Calculated properties

compound; space group; system; functional; remark; result
SrRuP; P4/nmm, no. 129; -1.6% isotropic strain within the (001) plane; r2SCAN; -; strain along the (001) plane normal 1.269 %
Si2Ge3C; Imm2, no. 44; -; GFN1-xTB (tight binding); without LO-TO splitting; highest-frequency Γ mode without LO–TO splitting 498 cm^-1
FrRbKNaOBr2; Imm2, no. 44; -; PBEsol; -; static relative permittivity 10.0
VRu2; Immm; -; r2SCAN; -; "cell length a 2.710 Å; lattice parameter b 3.677 Å; c lattice constant 8.127 Å; ρ 10.38 g/cm^3; average nearest-neighbor distance 2.644 Å; shortest Ru–neighbor distance in the first coordination shell 2.644 Å"